First-principles data

adlayer of (CH3)3CN on the Al termination of Al3Ta(110), cell cross-section 1.86 nm^2 by rev-vdW-DF2 (remark: not checked against measurements; the surface itself rearranges; at best metastable in rev-vdW-DF2; may be far too high, as forms that rebuild the surface were set aside) -> mean formation energy per adsorbate (5.4 per nm², against CH4(g), NH3(g) and H2(g)) 3.93 eV
dissociation of TiI4* into TiI3* and I* on the Si-terminated C54 TiSi2(111) surface precovered with 17.6 Ti atoms/nm², cell cross-section 1.36 nm^2 by rev-vdW-DF2 (remark: this method missed its lab check on clean surfaces' barriers) -> energy of the transition state relative to the gas-phase reactant -6.28 eV